{"compound": "Ta6Ga5 (10-10) surface", "space_group": "#194", "method": "r2SCAN", "surface energy per unit area [J m⁻²]": 2.28}
{"compound": "CuMn2Te4 (311) surface", "space_group": "#227", "method": "r2SCAN", "surface energy per unit area [J m⁻²]": 0.43}
{"compound": "LaNiCuSn2 (112) surface", "space_group": "#129", "system": "no spin", "method": "r2SCAN", "surface energy per unit area [J m⁻²]": 1.08}
{"compound": "Ti3Pt2Zn (101) surface", "space_group": "#51", "method": "r2SCAN", "surface energy per unit area [J m⁻²]": 2.06}
{"compound": "BiIn2Te3 (01-12) surface", "space_group": "#164", "method": "r²SCAN+rVV10", "surface energy per unit area [J m⁻²]": 0.37}
{"compound": "DyFe4Be (10-10) surface", "space_group": "#191", "method": "r2SCAN", "surface energy per unit area [J m⁻²]": 1.95}
{"compound": "HoAu3Ga7", "space_group": "R-3c", "system": "(10-14) surface", "method": "r²SCAN+rVV10", "surface energy per unit area [J m⁻²]": 1.24}
{"compound": "Ti6TlBi (321) surface", "space_group": "#200", "method": "r2SCAN", "surface energy per unit area [J m⁻²]": 1.63}
{"compound": "Sc2Se3 (010) surface", "space_group": "#62", "method": "r²SCAN+rVV10", "surface energy per unit area [J m⁻²]": 0.69}
{"compound": "Nb8Fe", "space_group": "R-3", "system": "(3-1-21) surface", "method": "r²SCAN+rVV10", "surface energy per unit area [J m⁻²]": 2.77}
{"compound": "RbInTe2", "space_group": "I4/mcm", "system": "(100) surface", "method": "r2SCAN", "surface energy per unit area [J m⁻²]": 0.19}
{"compound": "In7AlP8", "space_group": "F-43m", "system": "(110) surface", "method": "r²SCAN+rVV10", "surface energy per unit area [J m⁻²]": 0.87}
{"compound": "ZnInAlTe4 (110) surface", "space_group": "#82", "method": "r2SCAN", "remark": "may be polar", "surface energy per unit area [J m⁻²]": 0.45}
{"compound": "LiGeTe2", "space_group": "P-1", "system": "(011) surface", "method": "r2SCAN", "surface energy per unit area [J m⁻²]": 0.15}
{"compound": "PrAlSi", "space_group": "I41md", "system": "(112) surface", "method": "r²SCAN+rVV10", "surface energy per unit area [J m⁻²]": 1.28}
{"compound": "Fe2TiO5 (110) surface", "space_group": "#36", "method": "r2SCAN", "surface energy per unit area [J m⁻²]": 0.91}
{"compound": "Sr2PdO3", "space_group": "Immm", "system": "(001) surface", "method": "r2SCAN", "surface energy per unit area [J m⁻²]": 0.73}
{"compound": "TiSnO4 (130) surface", "space_group": "#65", "method": "r2SCAN", "surface energy per unit area [J m⁻²]": 1.31}
{"compound": "BaMg5Au3 (112) surface", "space_group": "#63", "method": "r2SCAN", "surface energy per unit area [J m⁻²]": 0.78}
{"compound": "Fe7Ni3", "space_group": "C2/m", "system": "(201) surface", "method": "r2SCAN", "surface energy per unit area [J m⁻²]": 2.37}
{"compound": "Ni2V2O7 (001) surface", "space_group": "#14", "method": "r²SCAN+U", "surface energy per unit area [J m⁻²]": 0.86}
{"compound": "orthorhombic CaBi2Nb2O9 (100) surface", "method": "r²SCAN+rVV10", "surface energy per unit area [J m⁻²]": 1.01}
{"compound": "V3C (11-21) surface", "space_group": "#182", "method": "r2SCAN", "surface energy per unit area [J m⁻²]": 2.84}
{"compound": "PbGe(BO3)2 (0001) surface", "space_group": "#148", "method": "r2SCAN", "remark": "may be polar", "surface energy per unit area [J m⁻²]": 1.88}
{"compound": "Zr6Ge2O (110) surface", "space_group": "#128", "method": "r2SCAN", "surface energy per unit area [J m⁻²]": 1.63}
{"compound": "BiAl2Se4 (100) surface", "space_group": "#126", "method": "r²SCAN+rVV10", "surface energy per unit area [J m⁻²]": 0.36}
{"compound": "In3Se (10-14) surface", "space_group": "#166", "method": "r²SCAN+rVV10", "surface energy per unit area [J m⁻²]": 0.42}
{"compound": "ordered Cd0.2Zn0.8Te (101) surface", "space_group": "#119", "method": "r²SCAN+rVV10", "surface energy per unit area [J m⁻²]": 0.48}
{"compound": "VMo3", "space_group": "Fm-3m", "system": "(110) surface", "method": "r2SCAN", "surface energy per unit area [J m⁻²]": 3.06}
{"compound": "TbNi2Si2 (103) surface", "space_group": "#139", "system": "no spin", "method": "r2SCAN", "surface energy per unit area [J m⁻²]": 1.59}
{"compound": "La4SnBi2 (310) surface", "space_group": "#122", "method": "PBEsol", "surface energy per unit area [J m⁻²]": 0.89}
{"compound": "Th2Hg (101) surface", "space_group": "#140", "method": "r²SCAN+rVV10", "surface energy per unit area [J m⁻²]": 1.37}